Computed values

According to SevenNet-l3i5 (machine-learned potential), tetragonal Ga4P3As (P-4m2, No. 115) (under biaxial strain of -2.4% in the (001) plane) has a strain-induced change in total energy of 8.133 meV per atom and a half-trace of the in-plane stress tensor (compression negative) of -2.569 GPa.
At the PBE level, MgCuBiBr (P4/mmm) shows a density of 6.301 g/cm3, a mean distance to the closest neighbouring atom of 2.716 Å, an a-axis lattice constant of 4.275 Å, a c lattice constant of 5.432 Å and a Bi-site bond length averaged over the 6 nearest neighbours of 2.921 Å.